Calculated properties

When an O atom (neighbours Zn at 1.87 Å (which has 4 O), Zn at 1.93 Å (4 O), In at 2.07 Å (5 O)) in a-InGaZnO$_{4}$ (cooling rate 3 K/ps) (defect-free, quenched sample 1, 1 eV broadening, energy scale calibrated to ZnO's measured peak) is calculated with LAK with a full core hole on r2SCAN geometries (remark: not checked against measurements; a learned potential made the glass), the O K-edge XANES peak height (absolute cross section, peak 1 of 3) is 0.73 Mb, the O K-edge XAS intensity at the top of peak 2 of 3 (as a cross section) is 0.90 Mb and the O K-edge absorption cross section at the 3rd of 3 peaks is 0.80 Mb.
When an O atom (neighbours In at 2.16 Å (which has 6 O), In at 2.17 Å (6 O), In at 2.25 Å (5 O), In at 2.45 Å (6 O)) in amorphous 4:1:1 indium-gallium-zinc oxide (defect-free, quenched sample 3, 1 eV broadening, energy scale calibrated to ZnO's measured peak) is calculated with r2SCAN with a full core hole (remark: not checked against measurements; a learned potential made the glass), the O K-edge XANES peak height (absolute cross section, peak 1 of 3) is 1.26 Mb, the O K-edge XAS intensity at the top of peak 2 of 3 (as a cross section) is 0.81 Mb and the O K-edge absorption cross section at the 3rd of 3 peaks is 0.37 Mb.
When the mean spectrum of 8 random O atoms in amorphous Ga$_{2}$O$_{3}$ (a-Ga$_{2}$O$_{3}$) (defect-free, quenched sample 1, 1 eV broadening, energy scale calibrated to ZnO's measured peak) is calculated with r2SCAN with half a core hole (remark: not checked against measurements; a learned potential made the glass), the O K-edge XANES peak height (absolute cross section, peak 1 of 2) is 0.90 Mb and the O K-edge XAS intensity at the top of peak 2 of 2 (as a cross section) is 1.07 Mb.
When an O atom (neighbours In at 2.10 Å (which has 6 O), In at 2.19 Å (6 O), In at 2.19 Å (6 O)) in amorphous In2O3 (defect-free, quenched sample 4, 1 eV broadening, energy scale calibrated to ZnO's measured peak) is calculated with LAK with a full core hole on r2SCAN geometries (remark: not checked against measurements; a learned potential made the glass), the O K-edge XANES peak height (absolute cross section, peak 1 of 5) is 0.97 Mb, the O K-edge XAS intensity at the top of peak 2 of 5 (as a cross section) is 0.63 Mb, the O K-edge absorption cross section at the 3rd of 5 peaks is 0.81 Mb, the O K-edge XAS intensity at the top of peak 4 of 5 (as a cross section) is 0.37 Mb and the O K-edge XAS intensity at the top of peak 5 of 5 (as a cross section) is 0.43 Mb.
When an O atom (neighbours Ga at 1.87 Å (which has 4 O), In at 2.17 Å (5 O), In at 2.17 Å (5 O); 2.91 Å from the defect) at an O vacancy (charge +2; the missing O was bonded to 1 In, 1 Ga and 2 Zn; nearest metals Zn at 2.3 Å, In at 2.7 Å, Zn at 2.7 Å, Ga at 2.9 Å and Ga at 3.3 Å) in amorphous 3:1:2 indium-gallium-zinc oxide (1 eV broadening, energy scale calibrated to ZnO's measured peak) is calculated with r2SCAN with a full core hole (remark: not checked against measurements; a learned potential made the glass), the O K-edge XANES peak height (absolute cross section, peak 1 of 2) is 1.02 Mb and the O K-edge XAS intensity at the top of peak 2 of 2 (as a cross section) is 0.92 Mb.
We ran r2SCAN with half a core hole on an O atom (of a hydroxyl; neighbours Ga at 1.89 Å (which has 4 O), Zn at 2.06 Å (4 O); H at 0.965 Å; 0.97 Å from the defect) at interstitial H (charge +1; as a hydroxyl; nearest metals Ga at 2.4 Å, Zn at 2.6 Å, Zn at 2.7 Å, Zn at 2.8 Å and Ga at 3.2 Å) in amorphous 1:3:6 indium-gallium-zinc oxide (1 eV broadening, energy scale calibrated to ZnO's measured peak) (remark: not checked against measurements; a learned potential made the glass) and found that its O K-edge XANES peak height (absolute cross section, peak 1 of 2) is 1.18 Mb and its O K-edge XAS intensity at the top of peak 2 of 2 (as a cross section) is 0.84 Mb.
We ran r2SCAN with a full core hole on an O atom (neighbours Ga at 1.80 Å (which has 4 O), Zn at 1.91 Å (4 O), Zn at 1.95 Å (4 O)) in amorphous In-Ga-Zn oxide (In:Ga:Zn = 1:1:2) (defect-free, quenched sample 2, 1 eV broadening, energy scale calibrated to ZnO's measured peak) (remark: not checked against measurements; a learned potential made the glass) and found that its cross-section at the top of the only O K-edge NEXAFS peak is 0.95 Mb.
We ran r2SCAN with half a core hole on an O atom (neighbours Zn at 1.96 Å (which has 3 O), Zn at 1.97 Å (4 O), In at 2.11 Å (5 O), In at 2.16 Å (5 O); 2.71 Å from the defect) at an O vacancy (charge 0; the missing O was bonded to 2 In and 2 Zn; nearest metals Zn at 1.7 Å, In at 1.8 Å, In at 2.0 Å, Zn at 2.4 Å and Zn at 3.1 Å) in amorphous 5:1:6 indium-gallium-zinc oxide (1 eV broadening, energy scale calibrated to ZnO's measured peak) (remark: not checked against measurements; a learned potential made the glass) and found that its O K-edge XANES peak height (absolute cross section, peak 1 of 5) is 1.05 Mb, its O K-edge XAS intensity at the top of peak 2 of 5 (as a cross section) is 1.05 Mb, its O K-edge absorption cross section at the 3rd of 5 peaks is 1.13 Mb, its O K-edge XAS intensity at the top of peak 4 of 5 (as a cross section) is 0.65 Mb and its O K-edge XAS intensity at the top of peak 5 of 5 (as a cross section) is 0.41 Mb.
We ran r2SCAN with a full core hole on an O atom (neighbours Ga at 1.90 Å (which has 5 O), Ga at 1.94 Å (4 O), Zn at 2.18 Å (4 O), In at 2.25 Å (5 O); 1.91 Å from the defect) at an O vacancy (charge +2; the missing O was bonded to 3 Ga; nearest metals Ga at 1.9 Å, Ga at 1.9 Å, Ga at 2.4 Å, Zn at 2.7 Å and Zn at 3.1 Å) in amorphous In-Ga-Zn oxide (In:Ga:Zn = 1:3:2) (1 eV broadening, energy scale calibrated to ZnO's measured peak) (remark: not checked against measurements; a learned potential made the glass) and found that its O K-edge XANES peak height (absolute cross section, peak 1 of 3) is 1.32 Mb, its O K-edge XAS intensity at the top of peak 2 of 3 (as a cross section) is 0.79 Mb and its O K-edge absorption cross section at the 3rd of 3 peaks is 0.58 Mb.
When an O atom (of a hydroxyl; neighbours Ga at 1.91 Å (which has 4 O), Zn at 2.08 Å (5 O), In at 2.57 Å (6 O); H at 0.997 Å; 1.0 Å from the defect) at interstitial H (charge +1; as a hydroxyl; nearest metals Ga at 2.3 Å, Ga at 2.5 Å, Zn at 2.7 Å, Ga at 3.3 Å and In at 3.3 Å) in amorphous 2:1:2 indium-gallium-zinc oxide (1 eV broadening, energy scale calibrated to ZnO's measured peak) is calculated with LAK with a full core hole on r2SCAN geometries (remark: not checked against measurements; a learned potential made the glass; includes a lasting rearrangement of the glass), the O K-edge XANES peak height (absolute cross section, peak 1 of 2) is 1.32 Mb and the O K-edge XAS intensity at the top of peak 2 of 2 (as a cross section) is 0.49 Mb.
We ran LAK with a full core hole on r2SCAN geometries on an O atom (neighbours Ga at 1.81 Å (which has 4 O), Zn at 2.05 Å (4 O), In at 2.14 Å (6 O)) in amorphous 4:2:3 indium-gallium-zinc oxide (defect-free, quenched sample 4, 1 eV broadening, energy scale calibrated to ZnO's measured peak) (remark: not checked against measurements; a learned potential made the glass) and found that its O K-edge XANES peak height (absolute cross section, peak 1 of 4) is 1.07 Mb, its O K-edge XAS intensity at the top of peak 2 of 4 (as a cross section) is 0.76 Mb, its O K-edge absorption cross section at the 3rd of 4 peaks is 0.50 Mb and its O K-edge XAS intensity at the top of peak 4 of 4 (as a cross section) is 0.45 Mb.
We ran r2SCAN with half a core hole on an O atom (of a hydroxyl; neighbours In at 2.12 Å (which has 5 O), In at 2.28 Å (6 O), In at 2.30 Å (6 O); H at 0.987 Å; 0.99 Å from the defect) at interstitial H (charge +1; as a hydroxyl; nearest metals In at 2.4 Å, Ga at 2.7 Å, In at 2.7 Å, In at 2.8 Å and In at 2.9 Å) in amorphous indium-gallium oxide (3:1 In:Ga) (1 eV broadening, energy scale calibrated to ZnO's measured peak) (remark: not checked against measurements; a learned potential made the glass) and found that its O K-edge XANES peak height (absolute cross section, peak 1 of 3) is 0.75 Mb, its O K-edge XAS intensity at the top of peak 2 of 3 (as a cross section) is 0.99 Mb and its O K-edge absorption cross section at the 3rd of 3 peaks is 1.05 Mb.
We ran LAK with a full core hole on r2SCAN geometries on an O atom (neighbours Zn at 1.87 Å (which has 4 O), In at 2.16 Å (6 O), In at 2.25 Å (5 O), In at 2.26 Å (5 O); 2.75 Å from the defect) at an O vacancy (charge +2; the missing O was bonded to 3 In and 1 Zn; nearest metals In at 2.2 Å, In at 2.2 Å, In at 2.4 Å, Zn at 2.9 Å and In at 3.6 Å) in amorphous In-Ga-Zn oxide (In:Ga:Zn = 2:1:1) (1 eV broadening, energy scale calibrated to ZnO's measured peak) (remark: not checked against measurements; a learned potential made the glass; includes a lasting rearrangement of the glass) and found that its O K-edge XANES peak height (absolute cross section, peak 1 of 4) is 0.99 Mb, its O K-edge XAS intensity at the top of peak 2 of 4 (as a cross section) is 0.67 Mb, its O K-edge absorption cross section at the 3rd of 4 peaks is 0.48 Mb and its O K-edge XAS intensity at the top of peak 4 of 4 (as a cross section) is 0.50 Mb.
When an O atom (neighbours Ga at 1.82 Å (which has 4 O), In at 2.08 Å (5 O), In at 2.18 Å (6 O)) in amorphous 5:1:3 indium-gallium-zinc oxide (defect-free, quenched sample 3, 1 eV broadening, energy scale calibrated to ZnO's measured peak) is calculated with r2SCAN with half a core hole (remark: not checked against measurements; a learned potential made the glass), the O K-edge XANES peak height (absolute cross section, peak 1 of 5) is 1.01 Mb, the O K-edge XAS intensity at the top of peak 2 of 5 (as a cross section) is 0.77 Mb, the O K-edge absorption cross section at the 3rd of 5 peaks is 0.77 Mb, the O K-edge XAS intensity at the top of peak 4 of 5 (as a cross section) is 0.71 Mb and the O K-edge XAS intensity at the top of peak 5 of 5 (as a cross section) is 0.59 Mb.
We ran LAK with a full core hole on r2SCAN geometries on an O atom (neighbours Zn at 1.92 Å (which has 4 O), Zn at 2.00 Å (4 O), Zn at 2.01 Å (4 O), Zn at 2.05 Å (4 O); 2.42 Å from the defect) at an O vacancy (charge +2; the missing O was bonded to 1 Ga and 3 Zn; nearest metals Zn at 2.2 Å, Zn at 2.4 Å, Ga at 2.4 Å, Zn at 2.6 Å and Ga at 3.1 Å) in amorphous 1:1:4 indium-gallium-zinc oxide (1 eV broadening, energy scale calibrated to ZnO's measured peak) (remark: not checked against measurements; a learned potential made the glass) and found that its O K-edge XANES peak height (absolute cross section, peak 1 of 3) is 1.13 Mb, its O K-edge XAS intensity at the top of peak 2 of 3 (as a cross section) is 0.69 Mb and its O K-edge absorption cross section at the 3rd of 3 peaks is 0.43 Mb.
We ran r2SCAN with half a core hole on the mean spectrum of 8 random O atoms in amorphous indium-gallium oxide (1:1 In:Ga) (defect-free, quenched sample 3, 1 eV broadening, energy scale calibrated to ZnO's measured peak) (remark: not checked against measurements; a learned potential made the glass) and found that its O K-edge XANES peak height (absolute cross section, peak 1 of 4) is 0.99 Mb, its O K-edge XAS intensity at the top of peak 2 of 4 (as a cross section) is 0.97 Mb, its O K-edge absorption cross section at the 3rd of 4 peaks is 0.89 Mb and its O K-edge XAS intensity at the top of peak 4 of 4 (as a cross section) is 0.42 Mb.